Crystal & Symmetry & System & Method & Remark & Surface energy per unit area [J m⁻²] \\
\hline
Hf5Ge3B(10-10) & P6_3/mcm & - & DFT (PBEsol) & - & 1.9 \\
MgGaAl & Pnma & (001) surface & r2SCAN meta-GGA & - & 0.9 \\
Zn5Ni24MnO30 & C2/m & (100) surface & r²SCAN+U & - & 1.8 \\
Ni3Al2Si3 & P4/nmm & (103) surface, no spin & r2SCAN meta-GGA & - & 1.6 \\
Hf3Pt3GaSn2(021) & Imm2 & - & r2SCAN meta-GGA & - & 1.9 \\
Ac3Pb4(001) & Cmcm & - & r²SCAN+rVV10 & - & 0.8 \\
YHfPd6(01-12) & R-3m & - & r2SCAN meta-GGA & - & 1.7 \\
K2NbO3Cl(110) & I4mm & - & r2SCAN meta-GGA & - & 0.6 \\
Cs3BiSe3(110) & P2_13 & - & r²SCAN+rVV10 & - & 0.3 \\
Fe5Al2Ge(001) & P4/nmm & - & r2SCAN meta-GGA & - & 1.3 \\
MgAs2 & I4122 & (211) surface & r2SCAN meta-GGA & may be polar & 0.7 \\
Ta3Mo8N18(001) & Amm2 & - & r2SCAN meta-GGA & - & 2.4 \\